r²SCAN run on Ti4BaN4 (Cmmm) finished: formation energy from the elements = -1.48 eV/atom
HSEsol run on sulvanite-type copper tantalum sulfide finished: formation energy from the elements = -0.75 eV/atom
r2SCAN+U run on Ta3HfCu3O11 (P63/m) finished: formation energy from the elements = -2.63 eV/atom
r²SCAN run on PbZnO2 (P63mc) finished: formation energy from the elements = -1.40 eV/atom